AlH2 adsorbed on Mo(110) / rev-vdW-DF2 (remark: some starts fell apart, so it may be short-lived) / shortest bond from adsorbate Al to surface Mo 2.60 Å / shortest bond from adsorbate H to surface Mo 1.83 Å / longest Al-H bond length within the adsorbate 1.80 Å